Simulation summary

| formula | symmetry | case | theory | remark | result |
|---|---|---|---|---|---|
| Y6Pt13Ga4 | Im-3m | nickel-for-platinum substitution (next to 6 Y), substitution level 1/26 | r2SCAN | - | DOS within ~0.4 eV of EF 0.363 states/eV per atom |
| Ni2Al9 | P21/c | - | PBEsol | - | DOS within ~0.4 eV of EF 0.332 states/eV per atom |
| Ag2GeSbS4 | Pmn21 | As substituting for S (site 2 of 3), 1 in 16 | HSE06 | doubtful: the cells may differ in a second way, such as a distortion that only some of them made, so their differences needn't come from the stated change | DOS within ~0.4 eV of EF 0.123 states/eV per atom |
| Mo3Zn | Pm-3n | tungsten-for-molybdenum substitution, substitution level 1/24 | r2SCAN | - | DOS within ~0.4 eV of EF 0.662 states/eV per atom |
| ordered MoCoGe0.25Si0.75 | C2 | arsenic-for-silicon substitution (site 1 of 2), substitution level 1/9 | r2SCAN | - | DOS within ~0.4 eV of EF 0.645 states/eV per atom |
| Cu7Sn | Fm-3m | neutral vacant copper site (next to 10 Cu and 2 Sn), 32-atom host supercell | r2SCAN | - | DOS within ~0.4 eV of EF 0.293 states/eV per atom |
| La3Y12Sc | P4/mmm | neutral vacant yttrium site (site 1 of 5), 32-atom host supercell | r2SCAN | - | DOS within ~0.4 eV of EF 1.619 states/eV per atom |
| HfRhNi4 | F-43m | platinum-for-rhodium substitution, substitution level 1/4 | HSE06 | - | DOS within ~0.4 eV of EF 0.598 states/eV per atom |
| La2Rh5B4 | Fmmm | Co substituting for Rh (site 1 of 3), 1 in 15 | HSE06 | - | DOS within ~0.4 eV of EF 0.262 states/eV per atom |
| distrontium copper trioxide | Immm | hydrogen-for-oxygen substitution (next to 2 Cu), 16.7% H substitution | TM | - | DOS within ~0.4 eV of EF 0.183 states/eV per atom |
| AuClF | C2/c | - | optB88-vdW | - | DOS within ~0.4 eV of EF 0.451 states/eV per atom; formation energy referenced to the Cmce phases of AuF2 and AuCl2 -1.167 meV atom⁻¹ |
| Ru9Zn7Sb8 | Fm-3m | - | optB88-vdW | - | DOS within ~0.4 eV of EF 0.623 states/eV per atom |
| SrYZn2Ga2 | C2/m | tantalum-for-strontium substitution, substitution level 1/4 | BLYP | - | DOS within ~0.4 eV of EF 0.374 states/eV per atom |
| HfNi2Si2 | I4/mmm | copper-for-nickel substitution, 25% Cu substitution | r2SCAN | - | DOS within ~0.4 eV of EF 0.413 states/eV per atom |
| Mn3Co8Si5 | Pm-3m | rhenium-for-manganese substitution, substitution level 1/6 | r2SCAN | - | DOS within ~0.4 eV of EF 0.229 states/eV per atom; spin polarization near the Fermi level 94.54 %; total spin moment ms of the cell 34 Bohr magnetons; largest local magnetic moment (spin contribution) 3.385 Bohr magnetons |
| L21 TiCu2Al | - | hafnium-for-copper substitution, substitution level 1/16 | r2SCAN+D3(BJ)-ATM+SOC | - | DOS within ~0.4 eV of EF 0.502 states/eV per atom |